When LuFe2Si2 [I4/mmm] is calculated with DFT-r2SCAN, the electrons per atom (filled shells, Si 3p) is 3.2 and the band centre from the Fermi level (filled shells, Si 3p) is -3.74 eV.
When YbSi2O2N2 [P1] is calculated with DFT-r2SCAN, the volume is 12.1 Å³/atom.
We ran DFT-r2SCAN on ScRh3P2 [C2/m] and found that its resistivity times mean free path along worst axis is 107 ×10⁻¹⁶ Ω m².
We ran DFT-r2SCAN on WFe2Pt9 [P4/mmm] and found that its states at Fermi level with spin-orbit coupling is 0.65 per eV per atom and its cohesive energy with spin-orbit coupling is 5.52 eV/atom.
We ran DFT-r2SCAN on Nb5Bi4 [I4/m] and found that its absorption of a small sphere in water (400 to 700 nm) is 12 μm²/μm³ and its absorption of a small sphere in water (700 to 1350 nm) is 4.4 μm²/μm³.
When 99Ru Mössbauer spectroscopy of Ru5Al6Ge [Immm] is calculated with DFT-r2SCAN, the mean isomer shift against Ru metal is -0.45 mm/s.
When NiSn [P6/mmm] is calculated with DFT-r2SCAN, the colour CIELAB (L*) is 76, the colour CIELAB (a*) is -1, the colour CIELAB (b*) is 12 and the colour CIELAB (C*) is 12.
When CsTlSnCl6 [P312] is calculated with DFT-HSE06, the calculated least direct gap is 3.84 eV, the calculated band gap with spin-orbit coupling is 3.68 eV and the calculated least direct gap with spin-orbit coupling is 3.82 eV.
When Ta2Mo13 [P-1] is calculated with DFT-r2SCAN, the states at Fermi level with spin-orbit coupling is 0.46 per eV per atom.
We ran DFT-r2SCAN on Ba2PdAu6Si [R-3m] and found that its unscreened plasma energy of free electrons is 3.90 eV, its least unscreened plasma energy over polarisations is 3.17 eV, its plasmonic quality −ε1/ε2 at 633 nm is 0.09, its sunlight absorbed by an opaque piece is 44 %, its daylight through a 10 nm film is 35 % and its width of hyperbolic range is 0.00 eV.
We ran DFT-r2SCAN on KAsOF4 [P21/c] and found that its mean Bader basin volume (K) is 19.3 Å³, its mean Bader basin volume (As) is 5.4 Å³, its mean Bader basin volume (O) is 14.6 Å³ and its mean Bader basin volume (F) is 15.0 Å³.
When KCdBr2F [P21/m] is calculated with r2SCAN+rVV10, the electron mass (along b) is 0.33 m_e, the electron mass (at 18° from the normal to the bc plane) is 0.42 m_e and the electron mass (at 18° from c) is 0.53 m_e.
When K2BrF8 [C2/m] is calculated with DFT-HSE06, the calculated least direct gap is 3.92 eV.
When CdRhTeO6 [P-31c] is calculated with DFT-r2SCAN, the energy of formation is -1.09 eV/atom.
When BaAu2ZnIn [I-4m2] is calculated with DFT-r2SCAN, the colour CIELAB (L*) is 85, the colour CIELAB (a*) is -3, the colour CIELAB (b*) is 7 and the colour CIELAB (C*) is 8.
We ran DFT-r2SCAN on Rb2BaP2O7 [R32] and found that its electrons per atom (filled shells, Rb 4p) is 6.0, its band centre from the valence band top (filled shells, Rb 4p) is -9.42 eV, its electrons per atom (filled shells, Ba 5p) is 5.9, its band centre from the valence band top (filled shells, Ba 5p) is -9.99 eV, its electrons per atom (filled shells, P 3p) is 1.1 and its band centre from the valence band top (filled shells, P 3p) is -4.72 eV.